Crystal & System & Theory & Remark & d(F–N) [Å] & d(F–Ti_surf) [Å] & Height relative to the topmost heavy atom of the surface before adsorption [Å] \\
\hline
(111) surface of TiN with a full oxygen overlayer where the next nitrogen layer would lie and hydrogen on every third oxygen atom & F atom (in F2N; bonded to N, and to Ti of the surface) of reacted NF3 (split into F2N (on Ti) and F (on Ti)), surface concentration Γ = 1.08 nm⁻² & r2SCAN+rVV10 & an idealized termination; other products may be lower & 1.49 & 2.20 & 2.4 \\